A neutral silver vacancy defect (VAg) in RhAg$_{2}$Cl$_{6}$ (No. 148) (36-atom cell) was studied in r2SCAN+D3(BJ), where its D(E) averaged from about 0.4 eV below to about 0.4 eV above E$_{F}$ equals 0.720 states/eV per atom.
A neutral Cd-on-Te antisite (site 3 of 3) in Pb2Cd6Se5Te3 (P1) (32-atom cell) was studied in GAM, where its computed largest energy gap near the Fermi level equals 0.212 eV and its computed occupied-unoccupied gap equals 0.212 eV.
Within PBEsol, the (001) surface of GdScO3 (P21/m) (12.0 Å film) is found to have a CBM depth below vacuum of 2.39 eV.
Within r2SCAN+SOC, the (10-10) surface of ScZr8 (P6/mmm) (7.4 Å film) (remark: doubtful: it includes the strain energy of another functional's geometry) is found to have a surface energy of 2.01 J m-2.
the Ni$_{3}$Co (100) surface (No. 44) (6.1 Å film) was studied in PBEsol, where its surface energy equals 2.78 J m-2.
Within r2SCAN, Ru substituting for Fe in VFeIrPt (Pmmm) (1 in 8) (remark: doubtful) is found to have a D(E) averaged from about 0.4 eV below to about 0.4 eV above E$_{F}$ of 0.585 states/eV per atom, a spin polarization P close to the Fermi level of -52.32 %, a total magnetic moment per cell of 13.18 μB and a largest single-site spin moment (m$_{max}$) of 3.166 μB.
Within optB88-vdW, GaPt$_{2}$Mg (No. 139) is found to have a D(E) averaged from about 0.4 eV below to about 0.4 eV above E$_{F}$ of 0.261 states/eV per atom.
the AgZrHf (100) surface (No. 107) (6.4 Å film) was studied in TM, where its D(E) averaged from about 0.2 eV below to about 0.2 eV above E$_{F}$ equals 1.272 states/eV per atom.